First-principles data

With PBE+D3, we obtain for a 2D form of SnS2 a calculated band gap of 1.60 eV.
With PET-OMat-S (machine-learned potential), we obtain for orthorhombic Ni2Pt2Fe (space group #44) (remark: without LO-TO splitting) a highest zone-center phonon frequency of 241 cm-1.